[DFT-r2SCAN] PbSiOSe2 [P212121]: ΔH_f = -1.3 eV atom⁻¹
[DFT-r2SCAN] Co2Pt3Mo3 [Pmm2]: net spin moment = 0.4 μB per atom
[DFT (LDA)] Mo5V4Al [P4/mmm]: electronic DOS in a window of about ±0.2 eV centered on the Fermi energy = 1.040 states/eV per atom
[WC] Ga2Ho [Fd-3m], using the HoAl2 cell parameters: electronic DOS in a window of about ±0.2 eV centered on the Fermi energy = 5.470 states/eV per atom, spin polarization near the Fermi level = -90.12 %, maximum local spin moment = 3.540 μ_B; vs experiment: unstrained Ga2Ho (P6/mmm): ordered moment 9.5 μB (for Ho, 4.2 K)
[DFT-PBEsol] AuNi2Pd9 [P4/mmm]: lattice parameter a = 3.845 angstrom, c-axis length = 11.47 angstrom, volumetric mass density = 12.46 g cm⁻³, mean nearest-neighbour distance = 2.678 angstrom, d_min(Pd–first shell) = 2.668 angstrom, longest Pd bond length in the first coordination shell = 2.795 angstrom
[HSEsol] WP [Fm-3m]: electronic DOS in a window of about ±0.2 eV centered on the Fermi energy = 0.893 states/eV per atom, average band velocity magnitude at E_F = 6.150 10⁵ m/s
[DFT-HSE06] SrRh2S6 [P-31m]: ΔH_f = -0.6 eV atom⁻¹
[B1WC] ordered Sr0.8Ca0.2Te [R-3m]: calculated direct gap E_g,dir = 3.378 eV
[DFT-r2SCAN] CuTlO2 [P63/mmc]: lattice parameter a = 3.476 angstrom, c-axis length = 11.72 angstrom, volumetric mass density = 8.117 g cm⁻³, mean nearest-neighbour distance = 1.935 angstrom, d_min(O–first shell) = 1.815 angstrom, longest O bond length in the first coordination shell = 1.815 angstrom
[DFT-r2SCAN] PdSrCl6 [R-3]: K_0 = 26 GPa
[DFT-PBEsol] Ti2TaV3C4 [P-3m1], at 16 GPa: cell volume per atom = 11 Å³ per atom
[DFT (LDA)] Sn3GeO8 [Pmmm], +1% biaxial strain in the (010) plane: hole conductivity effective mass (directional harmonic mean) = 1.675 m0